## bixbyite In2O3 (Ia-3), C on O's site next to Ga on In's site, charge +3, spin 1/2, on the In site with 6 O at a mean 2.19 Å, about C1 symmetry, nucleus: In with 5 O at 2.06 to 2.17 Å, 3.53 Å from the atom with the most spin
hybrid DFT (HSE06) results
remark: probably depends on the cell's size; the isotropic part lacks core polarization
¹¹⁵In isotropic hyperfine constant: 608 MHz
¹¹⁵In dipolar hyperfine coupling T (A∥ = A_iso + 2T): 6.80 MHz